* 4H-SiC [P63mc], vacancy of C next to a vacancy of C, on the quasi-cubic site of C and the quasi-cubic site of C, net spin 1 μB at charge +1 and 0 μB at charge 0: HISS mass-weighted displacement ΔQ between the charge states (+1/0) 1.34 amu^½ Å, largest displacement of an atom between the charge states (+1/0) 0.20 Å
* CH2CC* → CHCC* + H* on C49 TiSi2(021) (Si-terminated, a < c < b setting): r2SCAN+rVV10//rev-vdW-DF2 (remark: the same calculation in rev-vdW-DF2 missed its lab check) activation barrier from the adsorbed reactant 0.95 eV